amorphous InGaZnO4 network, reaction Ga-O + NH3 → Ga-NH2 + H-O of one molecule with one Ga-O bond, at one 1.84 Å bond picked as typical, with the attacked Ga bonded to 4 O, and the leaving O to 2 Ga and 1 Zn at angles of 111° and 113° to the bond, before the molecule comes by r²SCAN+rVV10 (remark: a learned potential made the glass) => Bader charge on the attacked Ga atom 1.89 e, Bader charge q(O) of the leaving atom -1.28 e